Simulation summary

TaPt12Al3 (space group P4/mmm, No. 123) | r2SCAN | reflectivity for light of wavelength 450 nm 62 % | reflectivity for light of wavelength 550 nm 61 % | reflectivity for light of wavelength 633 nm 60 % | reflectivity for light of wavelength 650 nm 60 %
Nb5ZnSb2 (space group I4/mcm) | r2SCAN | reflectivity for light of wavelength 450 nm 52 % | reflectivity for light of wavelength 550 nm 54 % | reflectivity for light of wavelength 633 nm 58 % | reflectivity for light of wavelength 650 nm 59 %
Nb14WPd (space group Cmmm, No. 65) | r2SCAN | reflectivity for light of wavelength 450 nm 56 % | reflectivity for light of wavelength 550 nm 62 % | reflectivity for light of wavelength 633 nm 65 % | reflectivity for light of wavelength 650 nm 65 %
Y2CuGa5 (space group I4mm) | r2SCAN | reflectivity for light of wavelength 450 nm 67 % | reflectivity for light of wavelength 550 nm 67 % | reflectivity for light of wavelength 633 nm 66 % | reflectivity for light of wavelength 650 nm 66 %
Ti2FeRh (space group P4/mmm, No. 123) | r2SCAN | reflectivity for light of wavelength 450 nm 48 % | reflectivity for light of wavelength 550 nm 52 % | reflectivity for light of wavelength 633 nm 57 % | reflectivity for light of wavelength 650 nm 57 %
NbPt5Al (space group P4/mmm, No. 123) | r2SCAN | reflectivity for light of wavelength 450 nm 66 % | reflectivity for light of wavelength 550 nm 59 % | reflectivity for light of wavelength 633 nm 59 % | reflectivity for light of wavelength 650 nm 59 %
LaMgIr2Ga2 (space group P-3m1, No. 164) | r2SCAN | reflectivity for light of wavelength 450 nm 57 % | reflectivity for light of wavelength 550 nm 55 % | reflectivity for light of wavelength 633 nm 55 % | reflectivity for light of wavelength 650 nm 55 %
Hf4Ru5Ga (space group P4/mmm, No. 123) | r2SCAN | reflectivity for light of wavelength 450 nm 47 % | reflectivity for light of wavelength 550 nm 48 % | reflectivity for light of wavelength 633 nm 50 % | reflectivity for light of wavelength 650 nm 52 %
Lu5Re2C7 (space group Cmmm, No. 65) | r2SCAN | reflectivity for light of wavelength 450 nm 45 % | reflectivity for light of wavelength 550 nm 40 % | reflectivity for light of wavelength 633 nm 42 % | reflectivity for light of wavelength 650 nm 42 %
PrTiGe (space group P4/nmm, No. 129) | r2SCAN | reflectivity for light of wavelength 450 nm 46 % | reflectivity for light of wavelength 550 nm 46 % | reflectivity for light of wavelength 633 nm 46 % | reflectivity for light of wavelength 650 nm 46 %
Ni10GaB3 (space group Fm-3m, No. 225) | r2SCAN | reflectivity for light of wavelength 450 nm 46 % | reflectivity for light of wavelength 550 nm 56 % | reflectivity for light of wavelength 633 nm 58 % | reflectivity for light of wavelength 650 nm 58 %
Hf2TaRh5 (space group Pbam, No. 55) | r2SCAN | reflectivity for light of wavelength 450 nm 49 % | reflectivity for light of wavelength 550 nm 50 % | reflectivity for light of wavelength 633 nm 53 % | reflectivity for light of wavelength 650 nm 53 %
Ba4Nb3VO12 (space group Im-3m, No. 229) | r2SCAN+U | reflectivity for light of wavelength 450 nm 8 % | reflectivity for light of wavelength 550 nm 4 % | reflectivity for light of wavelength 633 nm 13 % | reflectivity for light of wavelength 650 nm 13 %
YNiIr2B (space group P4/mmm) | r2SCAN | reflectivity for light of wavelength 450 nm 51 % | reflectivity for light of wavelength 550 nm 54 % | reflectivity for light of wavelength 633 nm 54 % | reflectivity for light of wavelength 650 nm 54 %
Pt4Cu (space group R-3m, No. 166) | r2SCAN | reflectivity for light of wavelength 450 nm 68 % | reflectivity for light of wavelength 550 nm 74 % | reflectivity for light of wavelength 633 nm 75 % | reflectivity for light of wavelength 650 nm 75 %
BaNi2Sn (space group R-3m, No. 166) | r2SCAN | reflectivity for light of wavelength 450 nm 44 % | reflectivity for light of wavelength 550 nm 50 % | reflectivity for light of wavelength 633 nm 48 % | reflectivity for light of wavelength 650 nm 47 %
SrCa6Ag2 (space group C2/m, No. 12) | r2SCAN | reflectivity for light of wavelength 450 nm 65 % | reflectivity for light of wavelength 550 nm 73 % | reflectivity for light of wavelength 633 nm 77 % | reflectivity for light of wavelength 650 nm 77 %
TiAgAl (space group Cmcm, No. 63) | r2SCAN | reflectivity for light of wavelength 450 nm 53 % | reflectivity for light of wavelength 550 nm 56 % | reflectivity for light of wavelength 633 nm 56 % | reflectivity for light of wavelength 650 nm 56 %
Ba2Pt4Zn3Ga (space group P-4m2) | r2SCAN | reflectivity for light of wavelength 450 nm 45 % | reflectivity for light of wavelength 550 nm 57 % | reflectivity for light of wavelength 633 nm 63 % | reflectivity for light of wavelength 650 nm 64 %
BaPd2BiSb (space group P21/m, No. 11) | r2SCAN+rVV10 | reflectivity for light of wavelength 450 nm 29 % | reflectivity for light of wavelength 550 nm 38 % | reflectivity for light of wavelength 633 nm 57 % | reflectivity for light of wavelength 650 nm 59 %
Ba2Pd2Ga (space group C2/c, No. 15) | r2SCAN | reflectivity for light of wavelength 450 nm 46 % | reflectivity for light of wavelength 550 nm 52 % | reflectivity for light of wavelength 633 nm 56 % | reflectivity for light of wavelength 650 nm 56 %
CaPt2Zn9 (space group I41/amd, No. 141) | r2SCAN | reflectivity for light of wavelength 450 nm 57 % | reflectivity for light of wavelength 550 nm 65 % | reflectivity for light of wavelength 633 nm 70 % | reflectivity for light of wavelength 650 nm 71 %
Zr4CoGa12 (space group Im-3m, No. 229) | r2SCAN | reflectivity for light of wavelength 450 nm 54 % | reflectivity for light of wavelength 550 nm 53 % | reflectivity for light of wavelength 633 nm 56 % | reflectivity for light of wavelength 650 nm 56 %
La4GeTe2Se (space group P2/m) | r2SCAN+rVV10 | reflectivity for light of wavelength 450 nm 27 % | reflectivity for light of wavelength 550 nm 26 % | reflectivity for light of wavelength 633 nm 27 % | reflectivity for light of wavelength 650 nm 27 %